Task: estimate the r²SCAN result for a Si_Ti center in TiSi2 (titanium disilicide) (space group Cmcm, no. 63).
Answer: Ω_rel (supercell size: 216 sites) 5.8 Å³, d_min(defect–Si) 2.39 angstrom, distance of the Si defect atom from the centre of its site 0.43 angstrom and Bader charge on the Si point-defect atom 0.07 e